First-principles data

## BiZr2Sb (P6_3/mmc, no. 194)
r²SCAN+rVV10 results
zz component of the Zr electric-field-gradient tensor in its principal axis system: -3.00 ×10²¹ V/m²
zirconium electric field gradient (EFG) asymmetry parameter: 0.00
magnitude of e²qQ/h at the Zr site: 12.8 MHz
Zr NQR frequency ν_NQR (highest line): 3.84 MHz
zz component of the Bi electric-field-gradient tensor in its principal axis system: -6.70 ×10²¹ V/m²
bismuth electric field gradient (EFG) asymmetry parameter: 0.00